First-principles data

GGA-PBE gives the MgSb2 (010) surface in P21/m, #11 (10.1 Å thick) a density of states within about 0.2 eV of the Fermi level of 0.191 states/eV per atom.

HSE gives the delafossite LaCuO2 (11-20) surface in R-3m, #166 (7.7 Å thick) an ionization energy of 4.74 eV.

HSE06@PBE predicts that a substitutional sulfur impurity at the fluorine site in gallium fluoride (GaF3) in R-3c, #167 (x_S = 4.17%) has a calculated gap between filled and empty levels of 2.935 eV, a net spin moment of the cell of 1 μB and a largest spin moment on one atom of 0.482 μB.

GGA-PBEsol gives a substitutional boron impurity at the carbon site (site 1 of 2) in ditungsten carbide (W2C) in P-31m, #162 (1 of 9 replaced) (remark: doubtful: it includes the strain energy of another functional's geometry) a substitution energy of 0.01 eV.

GGA-PBE gives the BaCd2CTe (11-20) surface in P3m1, #156 (6.6 Å thick) a surface energy of 0.34 J/m2.

rVV10 predicts that an atomically thin sheet of antimonselite (antimony selenide) (1 monolayer) has a cleavage energy of 0.49 J/m2.

GGA-PBEsol predicts that a neutral silicon vacancy in stishovite (silica) (24-site supercell, μ_Si at the Si-rich limit) has a defect formation energy of 14.16 eV.

GGA-PBEsol predicts that a neutral silicon-on-carbon antisite defect (site 2 of 2) in Si6GeC5 in P31m, #157 (36-atom cell, chemical potentials of the pure elements) (remark: doubtful: it includes the strain energy of another functional's geometry) has a defect formation energy of 1.85 eV.